According to SCAN+rVV10, a (101) film of NbPd (about 9 Å thick ({111} on the underlying cubic axes)) has an electron work function of 4.8 eV.